DFT results

Ce3O8Th (Pm-3m, No. 221)
functional: r2SCAN
energy spacing of the two uppermost valence bands: 0.23 eV